Computed values

As vacancy close to the interface between Al2O3 and the As-terminated In0.5Ga0.5As(001) surface, d = 9.7 Å from interface 1 on the In0.5Ga0.5As side, upper In0.5Ga0.5As (001) face with As termination contacting Al2O3, 2×Ga + 2×In coordination | HSE06 (remark: one site in one model; one charge is only metastable; not converged with the cell's size; this method missed its lab check) | thermodynamic charge transition level ε(+1/-1) referenced to the In0.5Ga0.5As valence band maximum: 0.71 eV | depth of the (+1/-1) level below the In0.5Ga0.5As conduction band minimum: -0.19 eV | thermodynamic transition level ε(+1/-1) relative to the valence band maximum of amorphous Al2O3: 4.77 eV | Ec − E(+1/-1), amorphous Al2O3: 0.67 eV | thermodynamic charge transition level ε(0/-1) referenced to the In0.5Ga0.5As valence band maximum: 0.66 eV | depth of the (0/-1) level below the In0.5Ga0.5As conduction band minimum: -0.14 eV